Computed values

When orthorhombic CuF2 (space group Pbca) is calculated with constrained RPA (on PBEsol's bands without spin), the cRPA Hubbard U for the frontier d bands is 2.0 eV, the frontier d-band interaction-to-bandwidth ratio U/W (cRPA) is 1.62 and the ratio of the intersite electron-transfer energy cost to the hopping-induced orbital broadening is 1.77.
We ran constrained RPA (on PBEsol's bands without spin) on monoclinic CuN2O6 (space group C2/c) and found that its cRPA Hubbard U for the frontier d bands is 3.8 eV, its frontier d-band interaction-to-bandwidth ratio U/W (cRPA) is 2.97 and its ratio of the intersite electron-transfer energy cost to the hopping-induced orbital broadening is 3.13.